At the LAK level, V_O in TiN(001)/m-HfO₂(010)/TiN(001) with 7.5 additional O/nm² (1.6 Å from the outermost atomic plane of the electrode at interface 1, coordinated by 1 Hf and 1 Ti, 9.4×10¹³ cm⁻²) (remark: one site in one model; only metastable here; only its sign was checked against measurements) shows a shift of the electron barrier (positive if the effective work function rises) of -0.22 eV.